Calculated properties

| Formula | Space group | Case | Method | Remark | Result |
|---|---|---|---|---|---|
| monoclinic InGa3Se4 | Cm | -0.8% (100) biaxial strain | optB88-vdW | - | mean electron effective mass 0.11 electron masses |
| tetragonal Sr3TiMoO7 | I4mm | +1.6% axial strain in the [100] direction | DFT-PBEsol | - | lattice constant c 20.45 Å; density 5.479 g/cm³; mean distance to the nearest neighbour 2.105 Å; shortest distance from Mo to its first shell of neighbours 1.942 Å; longest distance from Mo to its first shell of neighbours 2.056 Å; mean transverse strain -0.360 % |
| monoclinic SnGeSi2O8 | Pm | - | vdW-DF-cx | - | mean electron effective mass 0.34 electron masses |
| orthorhombic WTiO4 | Cmmm | P = 6 GPa | DFT-r2SCAN | - | density of states within about 0.2 eV of the Fermi level 0.569 states/eV per atom |
| rhombohedral PbSi5N8 | R-3m | - | PBEsol+D3(BJ) | doubtful | mean electronic relative permittivity 6.206; long-wavelength refractive index (mean over directions) 2.491 |
| alpha′-Ag3In | Pm-3m | - | WC | without LO-TO splitting | highest zone-center phonon frequency 167 cm⁻¹ |
| tetragonal Cu2TlS2 | I4/mmm | - | PET-OMat-S (machine-learned potential) | - | formation energy -0.3 eV per atom |
| orthorhombic CdHgZnS3 | Imm2 | lattice fixed to that of CdHgZnSe3 | AM05 | - | computed smallest direct gap 0.542 eV |